DFT results

crystal; symmetry; method; remark; result; experiment
NaSr3Gd(PO4)3F; P-3; r2SCAN shifted to the HSE06 gap; -; "zero-frequency electronic refractive index 1.61; ε_inf 2.60; refractive index n (λ = 589 nm) 1.62; long-wavelength refractive-index anisotropy 0.010; birefringence at a wavelength of 589 nm 0.010; ν_d 90"; -
VP3O9; Cc; r2SCAN+U shifted to the HSE06 gap; -; "zero-frequency electronic refractive index 1.63; ε_inf 2.67; refractive index n (λ = 589 nm) 1.65; long-wavelength refractive-index anisotropy 0.019; birefringence at a wavelength of 589 nm 0.021; ν_d 51"; -
GdBN2; R-3c; r2SCAN shifted to the HSE06 gap; -; "zero-frequency electronic refractive index 2.39; ε_inf 5.73; refractive index n (λ = 589 nm) 2.49; long-wavelength refractive-index anisotropy 0.095; birefringence at a wavelength of 589 nm 0.104; ν_d 20"; -
Mg2CoH5; P4/nmm; r2SCAN shifted to the HSE06 gap; -; "zero-frequency electronic refractive index 2.48; ε_inf 6.16; refractive index n (λ = 589 nm) 2.76; long-wavelength refractive-index anisotropy 0.326; birefringence at a wavelength of 589 nm 0.572; photon energy hν at the 1 per micron onset of direct absorption 2.58 eV"; -
K2NpTiO6; Fm-3m; r2SCAN shifted to the HSE06 gap; -; "zero-frequency electronic refractive index 2.26; ε_inf 5.12; refractive index n (λ = 589 nm) 2.38; ν_d 14; photon energy hν at the 1 per micron onset of direct absorption 3.69 eV; calculated absorption onset energy minus bandgap 0.44 eV"; -
Ag(BF4)2; C2/m; r2SCAN+rVV10 shifted to the HSE06 gap; -; "zero-frequency electronic refractive index 1.55; ε_inf 2.42; refractive index n (λ = 589 nm) 1.61; long-wavelength refractive-index anisotropy 0.283; birefringence at a wavelength of 589 nm 0.375; ν_d 9.9"; -
C8H10Br2; C2/c; r2SCAN+rVV10 shifted to the HSE06 gap; -; "zero-frequency electronic refractive index 1.78; ε_inf 3.18; refractive index n (λ = 589 nm) 1.82; long-wavelength refractive-index anisotropy 0.194; birefringence at a wavelength of 589 nm 0.220; ν_d 34"; -
CsNaV2Br8; R-3; r2SCAN+U+rVV10 shifted to the HSE06 gap; -; "zero-frequency electronic refractive index 1.82; ε_inf 3.32; refractive index n (λ = 589 nm) 1.88; long-wavelength refractive-index anisotropy 0.008; birefringence at a wavelength of 589 nm 0.010; ν_d 16"; -
Be2Si2AsP3; C2; r2SCAN shifted to the HSE06 gap; -; "zero-frequency electronic refractive index 2.95; ε_inf 8.69; refractive index n (λ = 589 nm) 3.18; long-wavelength refractive-index anisotropy 0.023; birefringence at a wavelength of 589 nm 0.035; photon energy hν at the 1 per micron onset of direct absorption 3.04 eV"; -
ZnMnF4; Pnc2; r2SCAN+U shifted to the HSE06 gap; -; "zero-frequency electronic refractive index 1.51; ε_inf 2.29; refractive index n (λ = 589 nm) 1.52; long-wavelength refractive-index anisotropy 0.010; birefringence at a wavelength of 589 nm 0.010; ν_d 71"; -
K2AgCdBr5; Cmc21; r2SCAN+rVV10 shifted to the HSE06 gap; -; "zero-frequency electronic refractive index 1.86; ε_inf 3.45; refractive index n (λ = 589 nm) 1.90; long-wavelength refractive-index anisotropy 0.002; birefringence at a wavelength of 589 nm 0.003; ν_d 26"; -
MgCrV(PO4)2F2; P1; r2SCAN+U shifted to the HSE06 gap; -; "zero-frequency electronic refractive index 1.70; ε_inf 2.88; refractive index n (λ = 589 nm) 1.72; long-wavelength refractive-index anisotropy 0.083; birefringence at a wavelength of 589 nm 0.093; ν_d 39"; -
NH4NaNi3(P2O7)2·2H2O; C2/c; r2SCAN+U shifted to the HSE06 gap; -; "zero-frequency electronic refractive index 1.61; ε_inf 2.58; refractive index n (λ = 589 nm) 1.62; long-wavelength refractive-index anisotropy 0.007; birefringence at a wavelength of 589 nm 0.007; ν_d 70"; -
Cs2PbICl3; I4mm; r2SCAN shifted to the HSE06 gap + SOC; -; "zero-frequency electronic refractive index 1.88; ε_inf 3.53; refractive index n (λ = 589 nm) 2.01; long-wavelength refractive-index anisotropy 0.023; birefringence at a wavelength of 589 nm 0.030; photon energy hν at the 1 per micron onset of direct absorption 2.35 eV"; -
NaYSiO4; Pnma; r2SCAN shifted to the HSE06 gap; -; "zero-frequency electronic refractive index 1.66; ε_inf 2.77; refractive index n (λ = 589 nm) 1.68; long-wavelength refractive-index anisotropy 0.030; birefringence at a wavelength of 589 nm 0.033; ν_d 60"; NaYSiO4 (hexagonal): refractive index 1.832 (at 589 nm, in the basal plane)
MgGeSe3; P21/m; r2SCAN+rVV10 shifted to the HSE06 gap; -; "zero-frequency electronic refractive index 2.58; ε_inf 6.63; refractive index n (λ = 589 nm) 2.86; long-wavelength refractive-index anisotropy 0.251; birefringence at a wavelength of 589 nm 0.536; photon energy hν at the 1 per micron onset of direct absorption 1.51 eV"; -
InAsO3; R3m; r2SCAN shifted to the HSE06 gap; -; "zero-frequency electronic refractive index 1.86; ε_inf 3.45; refractive index n (λ = 589 nm) 1.89; long-wavelength refractive-index anisotropy 0.021; birefringence at a wavelength of 589 nm 0.024; ν_d 34"; -
Eu4Mg3H14; P-62m; r2SCAN shifted to the HSE06 gap; -; "zero-frequency electronic refractive index 2.24; ε_inf 5.04; refractive index n (λ = 589 nm) 2.81; long-wavelength refractive-index anisotropy 0.012; birefringence at a wavelength of 589 nm 0.002; photon energy hν at the 1 per micron onset of direct absorption 2.20 eV"; -
Ag2AuPS4; Fmm2; r2SCAN shifted to the HSE06 gap; -; "zero-frequency electronic refractive index 2.56; ε_inf 6.57; refractive index n (λ = 589 nm) 2.77; long-wavelength refractive-index anisotropy 0.159; birefringence at a wavelength of 589 nm 0.223; photon energy hν at the 1 per micron onset of direct absorption 2.51 eV"; -
C6H24Ba2N2NiO24; P-1; r2SCAN+U+rVV10 shifted to the HSE06 gap; -; "zero-frequency electronic refractive index 1.59; ε_inf 2.51; refractive index n (λ = 589 nm) 1.60; long-wavelength refractive-index anisotropy 0.171; birefringence at a wavelength of 589 nm 0.181; ν_d 55"; -
CeMn2I8; C2/m; r2SCAN+U+rVV10 shifted to the HSE06 gap; -; "zero-frequency electronic refractive index 2.09; ε_inf 4.36; refractive index n (λ = 589 nm) 2.35; long-wavelength refractive-index anisotropy 0.154; birefringence at a wavelength of 589 nm 0.373; photon energy hν at the 1 per micron onset of direct absorption 1.80 eV"; -
CaCr(CO3)2; P-1; r2SCAN+U shifted to the HSE06 gap; -; "zero-frequency electronic refractive index 1.69; ε_inf 2.86; refractive index n (λ = 589 nm) 1.71; long-wavelength refractive-index anisotropy 0.200; birefringence at a wavelength of 589 nm 0.213; ν_d 48"; -
Sr2NF; Fd-3m; r2SCAN shifted to the HSE06 gap; -; "zero-frequency electronic refractive index 2.06; ε_inf 4.23; refractive index n (λ = 589 nm) 2.20; photon energy hν at the 1 per micron onset of direct absorption 2.55 eV; calculated absorption onset energy minus bandgap 0.09 eV; photon energy hν at the 10 per micron onset of direct absorption 3.13 eV"; -
Sr3LaP3; P213; r2SCAN+rVV10 shifted to the HSE06 gap; -; "zero-frequency electronic refractive index 2.94; ε_inf 8.62; refractive index n (λ = 589 nm) 3.70; photon energy hν at the 1 per micron onset of direct absorption 1.84 eV; calculated absorption onset energy minus bandgap 0.02 eV; photon energy hν at the 10 per micron onset of direct absorption 2.29 eV"; -
Cs2Tl2ZnF6; C2/m; r2SCAN shifted to the HSE06 gap; -; "zero-frequency electronic refractive index 1.63; ε_inf 2.67; refractive index n (λ = 589 nm) 1.66; long-wavelength refractive-index anisotropy 0.015; birefringence at a wavelength of 589 nm 0.012; ν_d 34"; -
CsTlAg2F6; R3; r2SCAN shifted to the HSE06 gap; -; "zero-frequency electronic refractive index 1.64; ε_inf 2.69; refractive index n (λ = 589 nm) 1.68; long-wavelength refractive-index anisotropy 0.009; birefringence at a wavelength of 589 nm 0.018; photon energy hν at the 1 per micron onset of direct absorption 3.12 eV"; -
Li2FeSiO4; Pmn21; r2SCAN+U shifted to the HSE06 gap; -; "zero-frequency electronic refractive index 1.70; ε_inf 2.90; refractive index n (λ = 589 nm) 1.73; long-wavelength refractive-index anisotropy 0.009; birefringence at a wavelength of 589 nm 0.010; ν_d 45"; -
MgGaBi; F-43m; r2SCAN+rVV10 shifted to the HSE06 gap; The value of refractive_index_at_long_wavelengths lies beyond what a crystal can have, so it's doubtful; "zero-frequency electronic refractive index 9.23; ε_inf 85.2; refractive index n (λ = 589 nm) 1.45; photon energy hν at the 1 per micron onset of direct absorption 0.55 eV; calculated absorption onset energy minus bandgap 0.14 eV; photon energy hν at the 10 per micron onset of direct absorption 0.80 eV"; -
RbScGeSe3; P21/m; r2SCAN+rVV10 shifted to the HSE06 gap; -; "zero-frequency electronic refractive index 2.73; ε_inf 7.46; refractive index n (λ = 589 nm) 3.41; long-wavelength refractive-index anisotropy 0.561; birefringence at a wavelength of 589 nm 1.773; photon energy hν at the 1 per micron onset of direct absorption 1.67 eV"; -
Rb2KTlBr4; P2/m; r2SCAN+rVV10 shifted to the HSE06 gap; -; "zero-frequency electronic refractive index 1.74; ε_inf 3.04; refractive index n (λ = 589 nm) 1.79; long-wavelength refractive-index anisotropy 0.008; birefringence at a wavelength of 589 nm 0.009; ν_d 26"; -
LaYCl6; R-3; r2SCAN+rVV10 shifted to the HSE06 gap; -; "zero-frequency electronic refractive index 1.76; ε_inf 3.11; refractive index n (λ = 589 nm) 1.79; long-wavelength refractive-index anisotropy 0.002; birefringence at a wavelength of 589 nm 0.003; ν_d 39"; -
SrAcON; P4/mmm; r2SCAN shifted to the HSE06 gap; -; "zero-frequency electronic refractive index 2.33; ε_inf 5.42; refractive index n (λ = 589 nm) 2.47; long-wavelength refractive-index anisotropy 0.102; birefringence at a wavelength of 589 nm 0.391; photon energy hν at the 1 per micron onset of direct absorption 1.19 eV"; -